Simulation summary

With PET-MAD-S 1.6 (machine-learned potential), we obtain for TaNbMo<sub>3</sub> [No. 8] (remark: without LO-TO splitting) a top zone-centre optical mode of 227 1/cm.
Calculations on PbGe<sub>2</sub>Si<sub>3</sub>N<sub>8</sub> [No. 6] with MACE-MPA-0 (machine-learned potential) (remark: without LO-TO splitting) yield a top zone-centre optical mode of 889 1/cm.
Calculations on SrCaSn2O6 [Imm2] with rigid-ion Morse (force field) (remark: without LO-TO splitting) yield a top zone-centre optical mode of 850 1/cm.
Calculations on Ta<sub>2</sub>NbWO<sub>8</sub> [No. 12] with PET-OMat-S (machine-learned potential) (remark: without LO-TO splitting) yield a top zone-centre optical mode of 678 1/cm.